Calculated properties

Compound & Symmetry & Case & Theory & Density of states N(E) averaged over approximately E$_F$ ± 0.2 eV [states/eV per atom] \\
\hline
rhombohedral CrB$_3$ & R$\bar{3}$m & on the lattice of VB3 & TM & 0.385 \\
tetragonal Fe$_5$WSi$_4$ & P4/mmm & - & PBEsol+SOC & 0.323 \\